| Compound | Case | Method | Remark | Result |
|---|---|---|---|---|
| otherwise clean Si(001)-2×1 | reaction CH3* + H* → CH4(g) (recombinative desorption) at the two atoms of one dimer (Si-CH3 and Ge-H), 2.36 nm² cell | rev-vdW-DF2//r2SCAN+rVV10 | not checked against measurements; other bonds change too; the surface rearranged as it relaxed | ΔE to the non-interacting products (reaction energy) 1.16 eV; surface reaction energy excluding product desorption 0.98 eV; desorption energy of the volatile product 0.18 eV |
| Si(100)(2×1)-H, one H atop each dimer atom | etch step (*Ge)2(*GeH)SiH + H(g) → (*Ge)2SiH2 + *GeH• (H• breaking the Si-Ge dimer bond, from the Si side; Ge in place of three of the site's Si neighbours), 1.18 nm² cell | rev-vdW-DF2//r2SCAN+rVV10 | not checked against measurements | product energy with respect to the separated reactants -1.52 eV |